Calculated properties

* Na3LiO2 (Pn-3m): DFT-PBEsol (remark: doubtful: the cell and its end members may not have kept one structure) energy of mixing from Li2O and Na2O in the Fm-3m structure 91.41 meV/atom
* Na3Li5O4 (P-43m): MACE-MPA-0 (machine-learned potential) (remark: doubtful: the cell and its end members may not have kept one structure) energy of mixing from Li2O and Na2O in the Fm-3m structure 121.3 meV/atom